{"formula": "NdCrS₃", "sg": "Pnma", "xc": "r2SCAN meta-GGA", "E_f [eV per atom]": -1.73}
{"formula": "Sc₉C₂S₈", "sg": "P-1", "xc": "r2SCAN meta-GGA", "E_f [eV per atom]": -1.95}
{"formula": "Fe₂Ti₂O₇", "sg": "C2/m", "xc": "r2SCAN+U", "E_f [eV per atom]": -2.54}
{"formula": "AuGa3O6", "sg": "P2/m", "xc": "r2SCAN meta-GGA", "E_f [eV per atom]": -1.50}
{"formula": "AgHgGa₃Sb₄", "sg": "P-43m", "xc": "r2SCAN+rVV10", "E_f [eV per atom]": 0.04}
{"formula": "Ti₃Cu₃Sb₄", "sg": "R-3m", "xc": "r2SCAN+rVV10", "E_f [eV per atom]": -0.30}
{"formula": "KLiLa₅MoTc₄O₁₈", "sg": "P2₁", "xc": "HSE06 hybrid DFT", "E_f [eV per atom]": -2.53}
{"formula": "Tl₃Lu₂CuCd₃Zn₃Mn₂S₁₃", "sg": "Cm", "xc": "r2SCAN meta-GGA", "E_f [eV per atom]": -1.07}
{"formula": "LiV₂F₆", "sg": "P4₂/mnm", "xc": "r2SCAN+U", "E_f [eV per atom]": -3.16}
{"formula": "Zr3Si", "sg": "I-4", "xc": "r2SCAN meta-GGA", "E_f [eV per atom]": -0.57, "measured": "Zr3Si (P42/n): formation enthalpy = -52 kcal/mol (single crystal, 298.15 K)"}
{"formula": "Ho₂Fe₂Ge₂C", "sg": "C2/m", "xc": "r2SCAN meta-GGA", "E_f [eV per atom]": -0.59}
{"formula": "CaCuO₂", "sg": "C2", "xc": "r2SCAN+U", "E_f [eV per atom]": -1.88}